compound & space group & method & cell volume per atom [A^3/atom] \\
\hline
tetragonal Ac₂PtN₂ & I4/mmm, tetragonal & r2SCAN meta-GGA & 19.7 \\